Computed values

r2SCAN+D4 run on ordered Cd₀.₇₅Zn₀.₂₅Se in R3m (remark: doubtful) finished: mean electronic relative permittivity = 6.577, long-wavelength refractive index (mean over directions) = 2.564
PBEsol run on Na₄GaCl₅ in C2/m finished: mean electronic relative permittivity = 3.076, long-wavelength refractive index (mean over directions) = 1.754
PBEsol run on LuSF in Cmcm finished: mean electronic relative permittivity = 6.017, long-wavelength refractive index (mean over directions) = 2.453
PBEsol run on Al₂SnTe in I4̄2d (remark: doubtful) finished: mean electronic relative permittivity = 13.66, long-wavelength refractive index (mean over directions) = 3.696
r²SCAN run on K₄H₂SeSI₂ in Pm finished: mean electronic relative permittivity = 2.775, long-wavelength refractive index (mean over directions) = 1.666
PBEsol run on Ba4SrAu2S4O4 in Immm (remark: doubtful) finished: mean electronic relative permittivity = 5.686, long-wavelength refractive index (mean over directions) = 2.384
r²SCAN run on MgY₂O₄ in Fd3̄m finished: mean electronic relative permittivity = 3.466, long-wavelength refractive index (mean over directions) = 1.862, birefringence (extraordinary less ordinary index) = 0.000
PBEsol run on Ba₂AsCl in R3̄m (remark: doubtful) finished: mean electronic relative permittivity = 6.363, long-wavelength refractive index (mean over directions) = 2.522
r²SCAN run on CsKAuAs in P21/m, at 2 GPa (remark: doubtful) finished: mean electronic relative permittivity = 6.729, long-wavelength refractive index (mean over directions) = 2.594
r2SCAN+D3(BJ) run on NaCdPO₄ in I4̄, (100) biaxial strain, ε = -1.5% finished: mean electronic relative permittivity = 2.468, long-wavelength refractive index (mean over directions) = 1.571
LDA run on Cs₃RhF₆ in R3̄ finished: mean electronic relative permittivity = 2.738, long-wavelength refractive index (mean over directions) = 1.655, birefringence (extraordinary less ordinary index) = 0.005
r²SCAN run on Ba2La2O2S3 in C2/m finished: mean electronic relative permittivity = 4.582, long-wavelength refractive index (mean over directions) = 2.140
r2SCAN+D3(BJ) run on Tl₂TeSeO₆F₂ in Pm finished: mean electronic relative permittivity = 3.872, long-wavelength refractive index (mean over directions) = 1.968
PBEsol run on Na₂CdSSe in Cm (remark: doubtful) finished: mean electronic relative permittivity = 5.806, long-wavelength refractive index (mean over directions) = 2.410
r²SCAN run on TlLiZn₃O₄ in Cm, fixed TlLiCd₃O₄ cell (remark: doubtful: a control may not isolate what it is meant to, or may not be quite as described) finished: mean electronic relative permittivity = 4.705
r²SCAN run on Sr₂AgAuAsPO₈ in Amm2 finished: mean electronic relative permittivity = 3.536, long-wavelength refractive index (mean over directions) = 1.880